Formula & Space group & Case & Functional & Conduction-band effective mass [m_0] \\
\hline
ZnCa2O2Cl2 & I4/mmm & P = 5 GPa & PBEsol+D3 & 0.71 \\